With DFT (PBEsol), we obtain for RhMnP (space group Pnma) a magnetic moment of 1.00 μ_B/atom. As measured, RhMnP (Fe2P type, P-62m) has a saturation moment per atom of 1 μB. With r2SCAN meta-GGA, we obtain for the ZnCsAs (010) surface (space group C2/m) (4.2 Å film) a surface formation energy of 0.52 J/m². Calculations on $\mathrm{Bi_{Sn}}$ in Sn$_2$AlMgSr (space group I-4m2) (1 in 10) with DFT (PBEsol) yield an energy of substitution of 0.05 eV. With DFT (PBEsol), we obtain for $\mathrm{Ga_{Cd}}$ (site 5 of 5) in ZnCd$_5$Se$_5$Te (space group Pmm2) (1 in 10) an energy of substitution of 0.73 eV. With N12-SX, we obtain for a freestanding sheet of AlGaSeS (space group P3m1) (2 layers) a calculated bandgap energy of 2.31 eV. Calculations on $\mathrm{Ti_{Mo}}$ (14-fold site) in Al$_3$Mo$_5$ (space group C2/c) (1 in 20) with HSE06 hybrid DFT yield a near-Fermi-level density of states (DOS, window half-width ≈ 0.4 eV) of 0.385 states/eV per atom. Calculations on the (100) surface of PtNi4Cu4 (space group I4/mmm) (7.6 Å film) with DFT-LDA (remark: doubtful) yield a magnetic moment of 0.22 μ_B/atom. With DFT (PBEsol), we obtain for $\mathrm{Al_{Ag}}$ in Ag$_3$Pt (space group Pm-3m) (1 in 24) a near-Fermi-level density of states (DOS, window half-width ≈ 0.4 eV) of 0.270 states/eV per atom.